First-principles data

According to LDA, the (100) surface of Ti4CN (space group I-4m2) (4.2 Å film) has a density of states N(E) averaged over approximately E_F ± 0.2 eV of 0.806 states/eV per atom.
At the r2SCAN level, a (11-20) slab of trigonal CdHgSeTe (space group P3m1, trigonal) (9.1 Å thick) (remark: doubtful: it includes the strain energy of another functional's geometry) shows a surface energy σ of 0.2 J/m².
At the PBE level, a (100) slab of monoclinic TiW4 (space group C2/m, monoclinic) (19.2 Å thick) (remark: doubtful: it includes the strain energy of another functional's geometry) shows a surface energy σ of 3.4 J/m².
At the PBEsol level, a neutral Te vacancy (VTe) (site 2 of 3) in 1T''-NbTe2 (27-atom host supercell, Nb-rich regime) shows an E_f of 1.5 eV.
At the PBEsol level, S substituting for O in Zr3O (space group P6322) (1 in 6) shows a substitutional energy of 3.0 eV.
According to PBE+D3(BJ), an isolated sheet of monoclinic In3GaSe4 (space group Pm, monoclinic) (2-layer stack) has a mean nearest-neighbour distance of 2.587 Å, an out-of-plane distance between the outermost atoms of 13.61 Å and an average layer spacing d_avg of 8.253 Å.
At the PBE level, a (11-20) slab of rhombohedral SiGe (space group R-3m, rhombohedral) (7.9 Å layer with hydrogen surface passivation) shows an electron affinity of 3.5 eV.
According to PBEsol, Bi substituting for Te in PbSnSTe (space group R3m) (1 in 7) (remark: doubtful: it includes the strain energy of another functional's geometry) has a substitutional energy of 1.4 eV.
According to r2SCAN, W on the Ta site (WTa) (site 2 of 2) in rhombohedral NaLiTa2O6 (space group R3, rhombohedral) (1 in every 8 substituted) (remark: doubtful) has a cell spin magnetic moment of 0.333 Bohr magnetons and a largest atomic spin magnetic moment of 0.213 Bohr magnetons.
According to r2SCAN, a (110) slab of tetragonal CsTlClI (space group P4mm, tetragonal) (6.8 Å thick) has a mean nearest-neighbour distance of 3.117 Å, a z_max − z_min of the slab's atomic positions of 3.499 Å and a separation of the closest pair of atoms of 2.886 Å.
According to PBEsol, a (010) slab of orthorhombic VMnAlB2 (space group Amm2, orthorhombic) (8.7 Å thick) (remark: doubtful) has a mean nearest-neighbour distance of 1.996 Å, a z_max − z_min of the slab's atomic positions of 7.363 Å and a separation of the closest pair of atoms of 1.713 Å.
According to r2SCAN, the (100) surface of C54 TiGe2 (space group Fddd) (6.2 Å film) has a vacuum work function of 4.1 eV.
According to SevenNet-l3i5+D3(BJ) (machine-learned potential), tetragonal Ag2InGaTe4 (space group I-4, tetragonal) has a volume of 32 Å^3/atom.
According to PBEsol, orthorhombic NiGe (space group Pnma, orthorhombic) has a density of states N(E) averaged over approximately E_F ± 0.2 eV of 0.276 states/eV per atom.
At the LDA level, the (111) surface of antifluorite Li2Te (space group Fm-3m) (3.7 Å film) shows a VBM depth below vacuum of 5.1 eV.
At the PBE level, a (11-20) slab of rhombohedral Sr2Cl2BrI (space group R3m, rhombohedral) (4.8 Å thick) shows a VBM depth below vacuum of 6.4 eV.